| Formula | Symmetry | Functional | Remark | Result |
|---|---|---|---|---|
| palladium zirconium fluoride PdZrF$_{6}$ | R$\bar{3}$, No. 148 | r2SCAN | - | second-order elastic constant C$_{11}$ 28.3 GPa; second-order elastic constant C$_{12}$ -10.7 GPa; second-order elastic constant C$_{13}$ 13.9 GPa; second-order elastic constant C$_{33}$ 48.0 GPa; second-order elastic constant C$_{44}$ 31.1 GPa; second-order elastic constant C$_{14}$ -15.6 GPa |
| yttrium cobalt silicide Y$_{2}$Co$_{3}$Si | P6$_{3}$/mmc, No. 194 | r2SCAN | - | saturation magnetization 0.43 T; spin polarization P at the Fermi energy -2 % |
| intermetallic Ag$_{5}$GaAl$_{6}$ | C2/m, No. 12 | r2SCAN | - | absorptive part of the interband relative permittivity at 3 eV 12; absorptive part of the interband relative permittivity at 5 eV 3.1 |
| intermetallic HfGa$_{2}$ | Imma, No. 74 | r2SCAN | - | colour parameter L* 78; redness (a*) 3; CIE b* -1; chroma in the CIE L*a*b* colour space 3 |
| intermetallic Ti$_{5}$FeZn$_{4}$ | P4/mmm, No. 123 | r2SCAN | - | Drude plasma energy ħΩ_p 2.89 eV; rms Fermi velocity ⟨v_F²⟩^(1/2) 3.67 ×10⁵ m/s; ρ$_{0λ}$ product 22.5 ×10⁻¹⁶ Ω m²; lowest free-carrier plasma energy 1.28 eV; ħω_p (max) 3.43 eV; ρλ along the most favorable axis 16.4 ×10⁻¹⁶ Ω m² |
| intermetallic MnPt$_{5}$Ga | P4/mmm, No. 123 | r2SCAN | - | mean Bader atomic volume of manganese 9.6 Å³; mean Bader atomic volume of platinum 18.0 Å³; mean Bader atomic volume of gallium 10.3 Å³ |
| intermetallic BaPdIn$_{4}$ | Pmma, No. 51 | r2SCAN | - | spectral reflectance R(λ) at 450 nm 65 %; spectral reflectance R(λ) at 550 nm 66 %; spectral reflectance R(λ) at 633 nm 65 %; spectral reflectance R(λ) at 650 nm 64 % |
| C$_{7}$H$_{6}$MnN$_{4}$O$_{2}$ | P2$_{1}$/c, No. 14 | r2SCAN+rVV10 | - | effective electron mass at 2° to the a direction 1.9 m₀; electron mass 2° off the ab-plane normal 3.6 m₀; electron effective mass along b 20 m₀ |
| C$_{4}$H$_{3}$N$_{5}$ | P2$_{1}$/c, No. 14 | r2SCAN+rVV10 | - | energy spacing of the two uppermost valence bands 0.00 eV |
| intermetallic NbMnPd$_{2}$ | P4/mmm, No. 123 | r2SCAN | - | partial DOS of Nb 4d states at E$_{F}$ per eV and Nb atom 0.66; partial DOS of Mn 3d states at E$_{F}$ per eV and Mn atom 0.34; partial DOS of Pd 4d states at E$_{F}$ per eV and Pd atom 0.20 |
| hexagonal Tb3CuSnSe7 | P63 | r2SCAN | - | E$_{form}$ -1.5 eV atom⁻¹ |
| intermetallic Sc$_{3}$RhIn$_{2}$ | Cmmm, No. 65 | r2SCAN | - | E$_{form}$ -0.7 eV atom⁻¹ |
| calcium manganese arsenide CaMn$_{6}$As$_{4}$ | P$\bar{6}$m2, No. 187 | HSE06 | - | computed electronic band gap 0.2 eV |
| AgZnF5 | P21/c | r2SCAN | - | computed electronic band gap 0.4 eV |
| C$_{13}$H$_{15}$FN$_{2}$O$_{2}$ | C2/c, No. 15 | r2SCAN+rVV10 | - | hole effective mass m$_{h}$* at 9° from [001] 4.7 m₀; hole effective mass at 9 degrees from the direction perpendicular to the bc plane 14 m₀; hole effective mass along b 28 m₀ |
| silicon ditelluride | P2$_{1}$/c, No. 14 | HSE06 | - | computed E$_{g}$^dir 1.83 eV; computed SOC-corrected band gap 1.15 eV; computed smallest same-k valence-to-conduction gap with SOC 1.80 eV |
| intermetallic La$_{8}$Co$_{3}$Ru | Cm, No. 8 | r2SCAN | - | EFG V$_{zz}$ (Ru) -2.07 ×10²¹ V/m²; (V$_{xx}$ − V$_{yy}$)/V$_{zz}$ at the Ru site 0.15; magnitude of e²qQ/h at the Ru site 23.0 MHz; position of the highest-frequency peak in the ruthenium NQR spectrum 6.87 MHz |
| thallium protactinium vanadium sulfide Tl$_{3}$PaV$_{2}$S$_{6}$ | C2/m, No. 12 | r2SCAN | - | magnetic moment 0.0 μ_B/atom |
| ZrSnPo | P4/nmm, No. 129 | r2SCAN+rVV10 | - | EFG V$_{zz}$ (Po) -2.87 ×10²¹ V/m²; (V$_{xx}$ − V$_{yy}$)/V$_{zz}$ at the Po site 0.00 |
| rubidium samarium yttrium telluride Rb$_{2}$SmYTe$_{4}$ | P2/m, No. 10 | r2SCAN+rVV10 | - | E$_{form}$ -1.7 eV atom⁻¹ |
| NaNdP$_{4}$O$_{12}$ | P2$_{1}$/c, No. 14 | r2SCAN shifted to the HSE06 gap | 4f levels left out | absorption threshold for vertical transitions at α = 1 μm⁻¹ 8.04 eV; computed offset of the absorption onset above the band gap 0.36 eV; absorption threshold for vertical transitions at α = 10 μm⁻¹ 8.31 eV; direct absorption coefficient at 589 nm 0.00 per μm; photovoltaic efficiency limit of a 0.5 μm film from direct optical transitions 0.0 % |
| La5AuTe4 | I4/m | HSE06 | - | computed SOC-corrected band gap 0.00 eV |
| intermetallic BaMgAgSn$_{2}$ | I$\bar{4}$m2, No. 119 | r2SCAN | - | atomic volume 28 Å3/atom |
| intermetallic Mg$_{5}$Pt$_{3}$ | C2/m, No. 12 | r2SCAN | - | computed SOC-corrected band gap 0.00 eV |